Simulation summary

Q: What does r2SCAN meta-GGA give for Mg₄Au₂Ag₃ (P3̄m1)?
A: The a is 4.608 Å and the c lattice constant is 8.679 Å.

Task: estimate the HSE06 hybrid DFT result for the (010) surface plane of HgZnSSe (Pm) (film thickness 6.0 Å).
Answer: surface energy γ 0.2 J/m2